Relaxed structures from a DFT study of interstitial Li at the Si core of the Frank partial of vacancy type in SiC (P63mc)

They can include metastable forms and reference structures, such as a clean host or a free molecule. Learned potentials proposed many of the starting structures, and made any amorphous part.

The defect in the perfect supercell (C384LiSi384, charge +3), relaxed in r2SCAN:
769
Lattice="15.992 -20.1532 0 15.992 20.1532 0 0 0 12.3107" pbc="T T T"
C 17.77 -15.735 0
C 10.66 -13.226 0.001
C 15.991 -13.226 0.001
C 21.322 -13.227 0.001
Si 14.214 -12.593 0
Si 19.546 -12.593 -0.001
C 8.884 -10.701 0.001
C 14.215 -10.701 0.001
C 19.545 -10.701 0.001
Si 10.662 -10.076 0.002
Si 15.992 -10.075 0.002
Si 21.322 -10.076 0.002
C 10.662 -8.188 0
C 15.991 -8.188 0.001
C 21.321 -8.188 0.001
Si 7.11 -7.558 0.001
Si 12.439 -7.556 0.001
Si 17.768 -7.556 0.002
Si 23.097 -7.557 0.002
C 7.111 -5.664 -0.001
C 12.439 -5.663 0
C 17.768 -5.663 0.001
C 23.097 -5.663 0.001
Si 15.991 -5.038 -0.001
Si 21.319 -5.038 0
Si 26.647 -5.041 0
C 10.663 -3.15 0
C 15.991 -3.15 0.001
C 21.32 -3.15 0.002
C 26.651 -3.15 0.001
Si 14.214 -2.518 -0.001
Si 19.542 -2.518 0
Si 24.868 -2.519 0.001
C 3.555 -0.626 0
C 8.886 -0.625 0
C 14.215 -0.624 0.001
C 19.543 -0.624 0.002
C 24.87 -0.624 0.001
C 30.205 -0.631 -0.001
Si 5.337 0.001 0
Si 10.664 0.001 0.001
Si 15.992 0.001 0.002
Si 21.319 0.001 0.003
C 5.332 1.888 -0.001
C 10.662 1.888 0
C 15.991 1.889 0.001
C 21.32 1.888 0.001
C 26.65 1.89 0
Si 7.11 2.521 0.001
Si 12.439 2.52 0.001
Si 17.768 2.521 0.002
Si 23.096 2.521 0.002
C 7.108 4.414 0
C 12.438 4.414 0
C 17.768 4.414 0.001
C 23.098 4.414 0.001
C 28.428 4.418 -0.001
Si 15.991 5.039 -0.001
Si 21.32 5.039 0
Si 26.649 5.042 -0.001
C 10.661 6.927 0.001
C 15.992 6.927 0.001
C 21.322 6.927 0.001
Si 8.884 7.558 -0.001
Si 14.214 7.558 0
Si 19.545 7.558 0
Si 24.875 7.559 0
C 8.883 9.452 0.001
C 14.214 9.453 0.001
C 19.546 9.453 0.001
Si 10.66 10.075 0.002
Si 15.992 10.075 0.002
Si 21.324 10.075 0.001
C 10.659 11.965 0.001
C 15.992 11.965 0
C 21.324 11.963 -0.001
Si 12.435 12.592 0.002
Si 17.77 12.593 0
C 12.436 14.491 0
C 17.77 14.491 0
Si 15.992 15.106 0
C 15.988 17.011 0.006
Si 15.103 -17.625 1.54
C 15.102 -15.738 1.539
Si 13.324 -15.111 1.538
Si 18.659 -15.11 1.538
C 13.326 -13.226 1.54
C 18.657 -13.225 1.539
Si 11.548 -12.593 1.539
Si 16.88 -12.593 1.538
C 11.549 -10.701 1.54
C 16.88 -10.701 1.54
C 22.21 -10.701 1.54
Si 7.997 -10.076 1.541
Si 13.327 -10.075 1.541
Si 18.657 -10.076 1.541
C 7.997 -8.189 1.539
C 13.326 -8.188 1.539
C 18.656 -8.188 1.54
C 23.986 -8.189 1.54
Si 9.774 -7.557 1.54
Si 15.104 -7.556 1.541
Si 20.433 -7.557 1.541
Si 25.762 -7.558 1.541
C 9.775 -5.663 1.539
C 15.103 -5.663 1.539
C 20.432 -5.663 1.54
C 25.762 -5.663 1.54
Si 7.999 -5.039 1.537
Si 13.327 -5.038 1.538
Si 18.655 -5.038 1.539
Si 23.983 -5.039 1.539
C 2.711 -3.171 1.539
C 8 -3.151 1.539
C 13.327 -3.15 1.539
C 18.655 -3.15 1.54
C 23.985 -3.15 1.541
C 29.323 -3.142 1.54
Si 6.226 -2.519 1.538
Si 11.551 -2.518 1.538
Si 16.878 -2.518 1.539
Si 22.206 -2.518 1.54
Si 27.531 -2.517 1.54
C 0.892 -0.631 1.539
C 6.221 -0.625 1.539
C 11.55 -0.624 1.539
C 16.879 -0.624 1.54
C 22.207 -0.624 1.541
C 27.522 -0.622 1.541
Si 2.677 0.004 1.539
Si 8 0.001 1.54
Si 13.328 0.001 1.54
Si 18.655 0.001 1.542
Si 23.981 0.001 1.542
Si 29.26 0.04 1.541
C 2.665 1.888 1.539
C 7.997 1.888 1.538
C 13.327 1.889 1.539
C 18.656 1.888 1.54
C 23.985 1.888 1.54
C 29.313 1.902 1.54
Si 4.447 2.522 1.539
Si 9.775 2.52 1.54
Si 15.104 2.521 1.541
Si 20.432 2.521 1.541
Si 25.76 2.522 1.541
C 4.442 4.414 1.538
C 9.773 4.414 1.539
C 15.103 4.415 1.539
C 20.433 4.414 1.54
C 25.763 4.415 1.54
Si 7.996 5.039 1.538
Si 13.326 5.039 1.538
Si 18.656 5.039 1.538
Si 23.985 5.04 1.539
C 7.996 6.927 1.539
C 13.326 6.927 1.54
C 18.657 6.927 1.54
C 23.987 6.927 1.54
Si 6.219 7.559 1.538
Si 11.549 7.558 1.538
Si 16.88 7.558 1.538
Si 22.21 7.558 1.538
C 11.549 9.452 1.54
C 16.88 9.453 1.54
C 22.211 9.452 1.54
Si 7.995 10.076 1.541
Si 13.326 10.075 1.541
Si 18.658 10.076 1.54
C 13.325 11.965 1.54
C 18.658 11.966 1.539
Si 15.103 12.591 1.54
Si 20.44 12.59 1.54
C 15.102 14.49 1.539
C 20.444 14.483 1.538
Si 13.325 15.106 1.539
Si 18.672 15.092 1.538
Si 16.969 17.577 1.539
Li 15.104 18.745 1.54
Si 16.021 -20.113 3.127
C 15.994 -18.251 3.082
Si 17.778 -17.624 3.08
C 17.77 -15.736 3.077
Si 15.992 -15.111 3.078
C 10.66 -13.226 3.079
C 15.991 -13.226 3.078
C 21.322 -13.227 3.078
Si 14.214 -12.593 3.078
Si 19.546 -12.593 3.077
C 8.884 -10.701 3.079
C 14.215 -10.701 3.079
C 19.545 -10.701 3.079
Si 10.662 -10.076 3.08
Si 15.992 -10.075 3.08
Si 21.322 -10.076 3.08
C 10.662 -8.188 3.078
C 15.991 -8.188 3.078
C 21.321 -8.188 3.079
Si 7.11 -7.558 3.079
Si 12.439 -7.556 3.079
Si 17.768 -7.556 3.08
Si 23.097 -7.557 3.08
C 7.111 -5.664 3.078
C 12.439 -5.663 3.078
C 17.768 -5.663 3.078
C 23.097 -5.663 3.079
Si 5.337 -5.042 3.078
Si 10.663 -5.038 3.076
Si 15.991 -5.038 3.077
Si 21.319 -5.038 3.078
Si 26.647 -5.041 3.079
C 5.34 -3.152 3.08
C 10.663 -3.15 3.078
C 15.991 -3.15 3.079
C 21.32 -3.15 3.079
C 26.651 -3.15 3.08
Si 3.574 -2.52 3.088
Si 8.888 -2.518 3.077
Si 14.214 -2.518 3.077
Si 19.542 -2.518 3.078
Si 24.868 -2.519 3.079
C 3.555 -0.626 3.078
C 8.886 -0.625 3.078
C 14.215 -0.624 3.078
C 19.543 -0.624 3.079
C 24.87 -0.624 3.081
C 30.205 -0.631 3.081
Si 5.337 0.001 3.078
Si 10.664 0.001 3.079
Si 15.992 0.001 3.08
Si 21.319 0.001 3.081
Si 26.639 0.004 3.086
C 5.332 1.888 3.077
C 10.662 1.888 3.077
C 15.991 1.889 3.078
C 21.32 1.888 3.079
C 26.65 1.89 3.08
Si 7.11 2.521 3.078
Si 12.439 2.52 3.079
Si 17.768 2.521 3.08
Si 23.096 2.521 3.08
Si 28.422 2.529 3.085
C 7.108 4.414 3.077
C 12.438 4.414 3.078
C 17.768 4.414 3.078
C 23.098 4.414 3.079
C 28.428 4.418 3.079
Si 5.332 5.04 3.077
Si 10.661 5.039 3.076
Si 15.991 5.039 3.077
Si 21.32 5.039 3.077
Si 26.649 5.041 3.078
C 10.661 6.927 3.078
C 15.992 6.927 3.078
C 21.322 6.927 3.079
Si 8.884 7.558 3.077
Si 14.214 7.558 3.077
Si 19.545 7.558 3.077
Si 24.875 7.559 3.078
C 8.883 9.452 3.079
C 14.214 9.453 3.079
C 19.546 9.453 3.079
Si 10.66 10.075 3.08
Si 15.992 10.075 3.08
Si 21.324 10.075 3.08
C 10.659 11.964 3.079
C 15.992 11.965 3.078
C 21.324 11.963 3.079
Si 12.435 12.592 3.079
Si 17.77 12.593 3.079
C 12.436 14.491 3.079
C 17.77 14.491 3.077
Si 15.991 15.106 3.077
C 15.988 17.011 3.072
Si 14.169 17.577 3.153
Si 15.1 -17.623 4.625
C 15.102 -15.735 4.617
Si 13.324 -15.11 4.618
Si 18.659 -15.112 4.617
C 13.326 -13.225 4.618
C 18.657 -13.226 4.617
Si 11.548 -12.593 4.617
Si 16.88 -12.593 4.616
C 11.549 -10.701 4.617
C 16.88 -10.701 4.617
C 22.21 -10.701 4.617
Si 7.997 -10.076 4.619
Si 13.327 -10.075 4.619
Si 18.657 -10.076 4.619
C 7.997 -8.189 4.617
C 13.326 -8.188 4.617
C 18.656 -8.188 4.617
C 23.986 -8.189 4.617
Si 9.774 -7.557 4.618
Si 15.104 -7.556 4.618
Si 20.433 -7.557 4.619
Si 25.762 -7.559 4.619
C 9.775 -5.663 4.617
C 15.103 -5.663 4.617
C 20.432 -5.663 4.617
C 25.762 -5.664 4.618
Si 7.999 -5.039 4.616
Si 13.327 -5.038 4.615
Si 18.655 -5.038 4.616
Si 23.983 -5.039 4.617
C 8 -3.151 4.617
C 13.327 -3.15 4.617
C 18.655 -3.15 4.618
C 23.984 -3.151 4.618
C 2.667 -3.15 4.616
Si 6.226 -2.519 4.618
Si 11.551 -2.518 4.616
Si 16.878 -2.518 4.616
Si 22.206 -2.518 4.617
Si 27.52 -2.52 4.626
C 0.898 -0.622 4.632
C 6.221 -0.625 4.617
C 11.55 -0.624 4.617
C 16.879 -0.624 4.618
C 22.207 -0.624 4.619
C 27.54 -0.626 4.618
Si 2.679 0.004 4.623
Si 8 0.001 4.617
Si 13.328 0.001 4.618
Si 18.655 0.001 4.619
Si 23.981 0.001 4.621
Si 29.312 0.004 4.625
C 2.667 1.89 4.617
C 7.997 1.888 4.616
C 13.327 1.889 4.617
C 18.656 1.888 4.617
C 23.985 1.888 4.618
C 29.318 1.888 4.616
Si 4.447 2.522 4.618
Si 9.775 2.52 4.617
Si 15.104 2.521 4.618
Si 20.432 2.521 4.619
Si 25.759 2.522 4.62
C 4.443 4.415 4.616
C 9.773 4.414 4.616
C 15.103 4.414 4.617
C 20.433 4.414 4.617
C 25.763 4.415 4.618
Si 7.996 5.039 4.615
Si 13.326 5.039 4.615
Si 18.656 5.039 4.616
Si 23.985 5.04 4.617
C 7.996 6.926 4.617
C 13.326 6.927 4.617
C 18.657 6.927 4.617
C 23.987 6.927 4.618
Si 6.219 7.559 4.616
Si 11.549 7.558 4.616
Si 16.88 7.558 4.616
Si 22.21 7.558 4.617
C 11.549 9.452 4.617
C 16.88 9.453 4.617
C 22.211 9.452 4.618
Si 7.995 10.076 4.619
Si 13.326 10.075 4.619
Si 18.658 10.076 4.618
C 13.325 11.965 4.617
C 18.657 11.965 4.617
Si 15.103 12.592 4.618
Si 20.436 12.595 4.618
C 15.101 14.491 4.617
C 20.435 14.49 4.616
Si 13.317 15.091 4.627
Si 18.66 15.112 4.617
Si 16.885 17.636 4.622
C 29.294 -3.171 4.654
C 15.991 -18.263 6.157
Si 17.771 -17.63 6.157
C 17.768 -15.738 6.155
Si 15.992 -15.111 6.156
C 10.66 -13.227 6.156
C 15.992 -13.225 6.156
C 21.322 -13.227 6.156
Si 14.214 -12.593 6.155
Si 19.546 -12.594 6.155
C 8.884 -10.701 6.156
C 14.215 -10.701 6.156
C 19.545 -10.701 6.156
Si 10.662 -10.076 6.157
Si 15.992 -10.075 6.157
Si 21.322 -10.076 6.157
C 10.662 -8.189 6.156
C 15.991 -8.188 6.156
C 21.321 -8.189 6.156
Si 7.109 -7.557 6.156
Si 12.439 -7.556 6.157
Si 17.768 -7.556 6.157
Si 23.097 -7.558 6.157
C 7.109 -5.663 6.155
C 12.439 -5.663 6.155
C 17.768 -5.663 6.156
C 23.096 -5.663 6.156
Si 5.333 -5.039 6.155
Si 10.663 -5.038 6.154
Si 15.991 -5.038 6.155
Si 21.318 -5.038 6.155
Si 26.645 -5.043 6.158
C 5.333 -3.15 6.155
C 10.663 -3.15 6.156
C 15.991 -3.15 6.156
C 21.319 -3.15 6.157
C 26.643 -3.153 6.161
Si 3.559 -2.519 6.157
Si 8.888 -2.518 6.155
Si 14.215 -2.518 6.155
Si 19.542 -2.518 6.156
Si 24.866 -2.519 6.158
C 3.559 -0.624 6.158
C 8.886 -0.624 6.155
C 14.215 -0.624 6.156
C 19.543 -0.624 6.157
C 24.873 -0.625 6.157
C 30.207 -0.626 6.156
Si 0 0.004 6.166
Si 5.337 0.001 6.157
Si 10.664 0.001 6.156
Si 15.992 0.001 6.157
Si 21.319 0.001 6.159
Si 26.647 0.001 6.16
C 5.332 1.888 6.155
C 10.662 1.888 6.155
C 15.991 1.889 6.156
C 21.32 1.888 6.157
C 26.651 1.888 6.156
Si 7.11 2.521 6.156
Si 12.439 2.52 6.157
Si 17.768 2.521 6.157
Si 23.096 2.521 6.158
Si 28.426 2.522 6.158
C 7.108 4.414 6.155
C 12.438 4.414 6.155
C 17.768 4.414 6.156
C 23.098 4.414 6.156
C 28.429 4.414 6.156
Si 5.332 5.04 6.154
Si 10.661 5.039 6.154
Si 15.991 5.039 6.154
Si 21.32 5.039 6.155
Si 26.65 5.04 6.155
C 10.661 6.926 6.156
C 15.992 6.927 6.156
C 21.322 6.927 6.156
Si 8.883 7.558 6.155
Si 14.214 7.558 6.155
Si 19.545 7.559 6.155
Si 24.875 7.559 6.155
C 8.883 9.451 6.156
C 14.215 9.452 6.156
C 19.546 9.453 6.156
Si 10.659 10.074 6.158
Si 15.992 10.075 6.157
Si 21.323 10.077 6.157
C 10.658 11.962 6.156
C 15.992 11.965 6.156
C 21.323 11.965 6.155
Si 12.434 12.588 6.159
Si 17.769 12.595 6.157
C 12.431 14.482 6.161
C 17.768 14.491 6.155
Si 15.992 15.112 6.156
C 15.99 17.003 6.155
Si 14.214 17.633 6.171
Si 15.102 -17.629 7.695
C 15.102 -15.738 7.694
Si 13.325 -15.113 7.694
Si 18.658 -15.113 7.693
C 13.326 -13.226 7.695
C 18.657 -13.226 7.695
Si 11.548 -12.594 7.694
Si 16.88 -12.593 7.694
C 11.55 -10.701 7.695
C 16.88 -10.701 7.695
C 22.21 -10.701 7.695
Si 7.997 -10.076 7.696
Si 13.327 -10.075 7.696
Si 18.657 -10.076 7.696
C 7.996 -8.188 7.694
C 13.326 -8.188 7.695
C 18.656 -8.188 7.695
C 23.985 -8.19 7.695
Si 9.774 -7.557 7.695
Si 15.104 -7.556 7.696
Si 20.433 -7.557 7.696
Si 25.761 -7.56 7.696
C 9.774 -5.663 7.694
C 15.103 -5.663 7.695
C 20.432 -5.663 7.695
C 25.759 -5.665 7.695
Si 7.998 -5.038 7.693
Si 13.327 -5.038 7.693
Si 18.655 -5.038 7.694
Si 23.981 -5.039 7.695
C 7.998 -3.15 7.694
C 13.328 -3.15 7.695
C 18.655 -3.15 7.696
C 23.981 -3.151 7.696
C 29.313 -3.154 7.695
C 2.666 -3.15 7.694
Si 6.223 -2.519 7.693
Si 11.551 -2.518 7.693
Si 16.878 -2.518 7.694
Si 22.204 -2.518 7.695
Si 27.534 -2.519 7.695
C 0.891 -0.624 7.695
C 6.223 -0.625 7.694
C 11.55 -0.624 7.694
C 16.879 -0.624 7.695
C 22.208 -0.624 7.696
C 27.539 -0.625 7.696
Si 2.67 0.002 7.695
Si 8.001 0.001 7.695
Si 13.328 0.001 7.696
Si 18.655 0.001 7.697
Si 23.983 0.001 7.697
Si 29.313 0.002 7.696
C 2.666 1.889 7.694
C 7.997 1.888 7.694
C 13.327 1.889 7.694
C 18.655 1.888 7.695
C 23.985 1.888 7.696
C 29.317 1.888 7.695
Si 4.445 2.521 7.695
Si 9.775 2.52 7.695
Si 15.104 2.521 7.696
Si 20.432 2.521 7.696
Si 25.761 2.521 7.696
C 4.442 4.414 7.694
C 9.773 4.414 7.694
C 15.103 4.414 7.694
C 20.433 4.414 7.695
C 25.763 4.414 7.695
Si 7.996 5.039 7.693
Si 13.326 5.039 7.693
Si 18.655 5.039 7.694
Si 23.985 5.039 7.694
C 7.996 6.926 7.695
C 13.326 6.927 7.695
C 18.657 6.927 7.695
C 23.987 6.927 7.695
Si 6.218 7.558 7.693
Si 11.549 7.557 7.694
Si 16.88 7.558 7.694
Si 22.21 7.559 7.694
C 11.549 9.451 7.695
C 16.88 9.453 7.695
C 22.211 9.452 7.695
Si 7.994 10.076 7.696
Si 13.326 10.073 7.696
Si 18.658 10.076 7.696
C 13.326 11.961 7.695
C 18.657 11.965 7.694
Si 15.102 12.593 7.695
Si 20.435 12.596 7.695
C 15.101 14.49 7.695
C 20.435 14.491 7.694
Si 13.323 15.108 7.694
Si 18.659 15.113 7.693
Si 16.884 17.634 7.694
C 15.991 -18.263 9.232
Si 17.771 -17.63 9.232
C 17.768 -15.738 9.233
Si 15.992 -15.111 9.231
C 10.66 -13.226 9.234
C 15.992 -13.225 9.233
C 21.322 -13.227 9.233
Si 14.214 -12.593 9.232
Si 19.546 -12.594 9.232
C 8.884 -10.701 9.234
C 14.215 -10.701 9.234
C 19.545 -10.701 9.234
Si 10.662 -10.076 9.235
Si 15.992 -10.075 9.235
Si 21.322 -10.076 9.235
C 10.662 -8.189 9.233
C 15.991 -8.188 9.233
C 21.321 -8.189 9.234
Si 7.109 -7.557 9.234
Si 12.439 -7.556 9.234
Si 17.768 -7.556 9.235
Si 23.097 -7.558 9.235
C 7.109 -5.663 9.232
C 12.439 -5.663 9.233
C 17.768 -5.663 9.234
C 23.096 -5.663 9.235
Si 5.333 -5.039 9.231
Si 10.663 -5.038 9.231
Si 15.991 -5.038 9.232
Si 21.318 -5.038 9.233
Si 26.645 -5.043 9.232
C 5.333 -3.15 9.233
C 10.664 -3.15 9.233
C 15.991 -3.15 9.234
C 21.319 -3.15 9.235
C 26.644 -3.153 9.23
Si 3.559 -2.519 9.23
Si 8.888 -2.518 9.231
Si 14.215 -2.518 9.232
Si 19.542 -2.518 9.233
Si 24.866 -2.519 9.232
C 3.559 -0.624 9.231
C 8.886 -0.624 9.233
C 14.215 -0.624 9.234
C 19.543 -0.624 9.235
C 24.873 -0.625 9.235
C 30.207 -0.626 9.235
Si 0 0.004 9.225
Si 5.338 0.001 9.232
Si 10.664 0.001 9.234
Si 15.992 0.001 9.235
Si 21.319 0.001 9.235
Si 26.647 0.001 9.233
C 5.332 1.888 9.232
C 10.662 1.888 9.233
C 15.991 1.889 9.234
C 21.32 1.888 9.234
C 26.651 1.888 9.234
Si 7.11 2.521 9.233
Si 12.439 2.52 9.234
Si 17.768 2.521 9.235
Si 23.096 2.521 9.235
Si 28.426 2.522 9.233
C 7.108 4.414 9.232
C 12.438 4.414 9.233
C 17.768 4.414 9.234
C 23.098 4.414 9.234
C 28.429 4.414 9.233
Si 5.332 5.04 9.231
Si 10.661 5.038 9.232
Si 15.991 5.039 9.232
Si 21.32 5.039 9.233
Si 26.65 5.04 9.232
C 10.661 6.926 9.234
C 15.992 6.927 9.234
C 21.322 6.927 9.234
Si 8.883 7.558 9.232
Si 14.214 7.558 9.233
Si 19.545 7.559 9.233
Si 24.875 7.559 9.233
C 8.883 9.451 9.234
C 14.215 9.452 9.234
C 19.546 9.453 9.234
Si 10.659 10.074 9.235
Si 15.992 10.075 9.235
Si 21.323 10.077 9.235
C 10.658 11.962 9.234
C 15.992 11.965 9.233
C 21.323 11.965 9.233
Si 12.434 12.588 9.232
Si 17.769 12.595 9.234
C 12.431 14.482 9.229
C 17.768 14.491 9.233
Si 15.992 15.112 9.231
C 15.99 17.003 9.234
Si 14.214 17.633 9.218
C 29.294 -3.171 10.736
Si 15.1 -17.623 10.765
C 15.102 -15.735 10.771
Si 13.324 -15.11 10.77
Si 18.659 -15.111 10.77
C 13.326 -13.225 10.772
C 18.657 -13.226 10.772
Si 11.548 -12.593 10.771
Si 16.88 -12.593 10.771
C 11.549 -10.701 10.773
C 16.88 -10.701 10.773
C 22.21 -10.701 10.773
Si 7.997 -10.076 10.773
Si 13.327 -10.075 10.774
Si 18.657 -10.076 10.774
C 7.997 -8.189 10.771
C 13.326 -8.188 10.772
C 18.656 -8.188 10.773
C 23.986 -8.189 10.773
Si 9.774 -7.557 10.773
Si 15.104 -7.556 10.774
Si 20.433 -7.557 10.774
Si 25.762 -7.559 10.774
C 9.775 -5.663 10.771
C 15.103 -5.663 10.772
C 20.432 -5.663 10.773
C 25.762 -5.664 10.773
Si 7.999 -5.039 10.77
Si 13.327 -5.038 10.771
Si 18.655 -5.038 10.772
Si 23.983 -5.039 10.772
C 8 -3.151 10.771
C 13.327 -3.15 10.772
C 18.655 -3.15 10.773
C 23.984 -3.151 10.774
C 2.667 -3.15 10.772
Si 6.227 -2.519 10.768
Si 11.551 -2.518 10.771
Si 16.878 -2.518 10.772
Si 22.206 -2.518 10.773
Si 27.52 -2.52 10.764
C 0.898 -0.622 10.758
C 6.221 -0.625 10.772
C 11.55 -0.624 10.772
C 16.879 -0.624 10.773
C 22.207 -0.624 10.773
C 27.54 -0.626 10.774
Si 2.679 0.004 10.766
Si 8 0.001 10.773
Si 13.328 0.001 10.774
Si 18.655 0.001 10.774
Si 23.981 0.001 10.773
Si 29.312 0.004 10.766
C 2.668 1.89 10.771
C 7.997 1.888 10.771
C 13.327 1.889 10.772
C 18.655 1.888 10.773
C 23.985 1.888 10.773
C 29.318 1.888 10.774
Si 4.447 2.522 10.771
Si 9.775 2.52 10.773
Si 15.104 2.521 10.774
Si 20.432 2.521 10.774
Si 25.76 2.522 10.772
C 4.443 4.415 10.771
C 9.773 4.414 10.772
C 15.103 4.414 10.772
C 20.433 4.414 10.773
C 25.763 4.415 10.772
Si 7.996 5.039 10.771
Si 13.326 5.039 10.771
Si 18.656 5.039 10.771
Si 23.985 5.04 10.771
C 7.996 6.926 10.772
C 13.326 6.927 10.773
C 18.657 6.927 10.773
C 23.987 6.927 10.773
Si 6.219 7.559 10.771
Si 11.549 7.558 10.771
Si 16.88 7.558 10.771
Si 22.21 7.558 10.771
C 11.549 9.452 10.773
C 16.88 9.453 10.773
C 22.211 9.452 10.772
Si 7.995 10.076 10.774
Si 13.326 10.075 10.774
Si 18.658 10.076 10.773
C 13.325 11.965 10.772
C 18.657 11.965 10.772
Si 15.103 12.592 10.773
Si 20.436 12.595 10.773
C 15.101 14.491 10.772
C 20.435 14.49 10.772
Si 13.317 15.091 10.762
Si 18.66 15.112 10.769
Si 16.885 17.636 10.766
Si 14.17 17.577 12.236
Si 16.021 -20.113 12.263
C 15.994 -18.25 12.307
Si 17.778 -17.623 12.309
Si 15.992 -15.111 12.309
Si 5.337 -5.042 12.308
Si 10.663 -5.038 12.309
C 5.34 -3.152 12.308
Si 3.574 -2.52 12.299
Si 8.888 -2.518 12.309
Si 26.639 0.004 12.307
Si 28.422 2.53 12.306
Si 5.332 5.04 12.309
Si 10.661 5.039 12.309
